When electrons in TaS5 in P21/m is calculated with HSE06 + SOC, the highest power factor normalised by the relaxation time at 300 K is 0.80 ×10¹⁰ W/(m K² s), the highest power factor normalised by the relaxation time at 600 K is 2.4 ×10¹⁰ W/(m K² s) and the highest power factor normalised by the relaxation time at 900 K is 3.7 ×10¹⁰ W/(m K² s).
When InGaIrO6 in P-31c (for T = 600 K) is calculated with r²SCAN, the lattice thermal conductivity along the a axis within a single 100 nm grain is 3.6 W/mK, the b-axis lattice thermal conductivity of a single 100 nm grain is 3.6 W/mK and the κ_L ∥ c (within one 100 nm grain) is 3.1 W/mK.
We ran r²SCAN on LiLuW2O8 in P2/c (for T = 300 K) and found that its median mean free path of heat-carrying phonons is 10 nm, its median group velocity of heat-carrying phonons is 2.0 km s⁻¹ and its τ_median of heat-conducting phonons is 5.3 ps.
When holes in double perovskite Sr2AlTaO6 in Fm-3m is calculated with HSE06 + SOC, the thermoelectric power at 900 K and a carrier density of 1e+18 cm⁻³ is 836 μV/K, the thermoelectric power at 900 K and a carrier density of 1e+19 cm⁻³ is 638 μV/K, the thermoelectric power at 900 K and a carrier density of 1e+20 cm⁻³ is 440 μV/K and the thermoelectric power at 900 K and a carrier density of 1e+21 cm⁻³ is 243 μV/K.
Experiment gives HgS (P3221) a C11 of 35.36 GPa (α (cinnabar), single crystal, constant electric field), a C12 of 7.02 GPa (α (cinnabar), single crystal, constant electric field), a C13 of 8.66 GPa (cinnabar, single crystal), a C33 of 50.92 GPa (α (cinnabar), single crystal, constant electric field) and a C44 of 21.4 GPa (α (cinnabar), single crystal, constant electric field). We ran r2SCAN+rVV10 and r2SCAN on α-mercury sulfide and found that its elastic stiffness C11 is 41.6 GPa, its elastic stiffness C12 is 11.0 GPa, its elastic stiffness C13 is 17.9 GPa, its elastic stiffness C33 is 51.7 GPa, its elastic stiffness C44 is 19.6 GPa and its elastic stiffness C14 is 9.6 GPa.
When Pb15TiO17 in Pmm2 is calculated with r2SCAN+rVV10 and r2SCAN, the phonon frequency ω of the mode with the highest Raman intensity is 149 cm-1, the percentage contribution of the strongest mode to the total integrated Raman intensity is 44, the scattering efficiency of the strongest Raman-active phonon is 1100 ×10⁻⁹ per cm per sr, the total Raman efficiency S_tot is 2600 ×10⁻⁹ per cm per sr and the isotropic average of the electronic dielectric tensor is 6.09.
We ran r²SCAN on BaAu2P4 in Fddd (for T = 300 K) and found that its frequency ω at which the normalized cumulative κ_L reaches 50% is 104 cm-1 and its frequency ω at which the normalized cumulative κ_L reaches 90% is 230 cm-1.
We ran r2SCAN+rVV10 on VSb2Se4 in C2/m (for T = 600 K) and found that its percentage ratio of third-order to harmonic forces under classical thermal sampling is 29, its percentage share of four-phonon interactions in the scattering of heat-conducting phonons is 13 and its tunnelling contribution as a percentage of thermal conductivity is 16.
When YIn(BO3)2 in R-3 is calculated with r²SCAN, the single-axis rms displacement u_rms (Y, 298 K) is 0.072 Å, the single-axis rms displacement u_rms (In, 298 K) is 0.066 Å, the single-axis rms displacement u_rms (B, 298 K) is 0.073 Å and the single-axis rms displacement u_rms (O, 298 K) is 0.085 Å.
When electrons in the conduction band of lithium tetrafluoroantimonate in P213 is calculated with r2SCAN + SOC, the thermoelectric power at 300 K and a carrier density of 1e+18 cm⁻³ is -769 μV/K, the thermoelectric power at 300 K and a carrier density of 1e+19 cm⁻³ is -571 μV/K, the thermoelectric power at 300 K and a carrier density of 1e+20 cm⁻³ is -372 μV/K and the thermoelectric power at 300 K and a carrier density of 1e+21 cm⁻³ is -172 μV/K.
We ran r2SCAN+rVV10 on MnInAlSe4 in I-4 (for T = 300 K) and found that its percentage ratio of third-order to harmonic forces under classical thermal sampling is 20, its percentage share of four-phonon interactions in the scattering of heat-conducting phonons is 11 and its tunnelling contribution as a percentage of thermal conductivity is 1.
When AgCuGa2O4 in P-6m2 (at 300 K) is calculated with r²SCAN, the frequency ω at which the normalized cumulative κ_L reaches 50% is 82 cm-1 and the frequency ω at which the normalized cumulative κ_L reaches 90% is 204 cm-1.